When an O atom (bonded to 3 In; 3.69 Å from the defect) at interstitial H (charge +1; as a hydroxyl; nearest metals In at 2.6 Å, In at 2.7 Å, In at 3.1 Å, In at 3.3 Å and In at 3.4 Å) in amorphous In$_{2}$O$_{3}$ is calculated with r²SCAN (remark: not checked against measurements; a learned potential made the glass; includes a lasting rearrangement of the glass; without the cell's charged background, about 0.2 eV higher per unit of positive charge; with the core hole its sign may differ), the ΔE$_{B}$(O 1s, initial state) with respect to the pristine-film O average is -0.54 eV and the initial-state O 1s core-level binding energy shift relative to the same atom in the defect-free structure is -0.08 eV.
When the band of the bend of CH bonded to two C and Hf (mixed with the C-C stretch of CH bonded to two C and Hf; the 4th highest in wavenumber of 6 such; 2 modes per cell) at the reacting site before the step O-Hf(C5H5)(NMe2)(OH)* + H2O → O-Hf(C5H5)(OH)2* + HNMe2 (earlier: HfCp(NMe2)3 binds at O-H and loses NMe2 as HNMe2, then H2O replaces the grafted group's NMe2 with OH, releasing HNMe2) on α-cristobalite SiO$_{2}$(101) slab bearing 4.9 single silanols (≡Si-OH) per square nanometer of surface (1.6 nm² cell) is calculated with rev-vdW-DF2 (remark: such values missed their lab check in r2SCAN+rVV10), the harmonic vibrational frequency (intensity-weighted average) is 1005 1/cm.
We ran r2SCAN molecular dynamics on the recoil ejection of MoF from the surface of initially bare Mo(100), then modified (added F: 2.5 per nm²) (kick along the outward normal to the group MoF as a whole with ligands that it shared with its neighbours, which has 9 Mo-Mo and 1 F-Mo bonds to the surface and whose Mo lies 1.67 Å below the highest atom, 0.79 nm² cell at 0 K, one trajectory after a recoil of 7.908 eV) and found that its surface-normal KE of MoF at 167.4 fs is 0.78 eV and its surface-normal KE of MoF at 216.43 fs is 0.50 eV.
When Al-site Sr (Sr$_{Al}$) in ordered In$_{0.25}$Al$_{0.75}$As [P-43m] (an ordered alloy) is calculated with DD-RSH-CAM (remark: this method missed its lab check), the transition level ε(0/-1) measured from the VBM is 0.56 eV and the transition level ε(0/-1) measured down from the CBM is 1.70 eV.